DFT results

[DFT-HSE06] alpha-quartz silica (space group #154), complex of a magnesium-on-silicon substitution and a carbon-on-silicon substitution, charge -1, spin 1/2, about C1 symmetry, nucleus: O with 1 Si at 1.66 Å, with the most spin: Np↑ − Np↓ in the atom's PAW sphere = 0.721 electrons
[DFT-HSE06] hafnium oxide (HfO2) (space group #29), oxygen vacancy, charge +1, spin 1/2, on the O site with 3 Hf at a mean 2.10 Å, about C1 symmetry, nucleus: O with 3 Hf at 2.05 to 2.14 Å, 3.24 Å from the atom with the most spin, mean of 2 alike (remark: the electron may be partly the host's own): Np↑ − Np↓ in the atom's PAW sphere = 0.016 electrons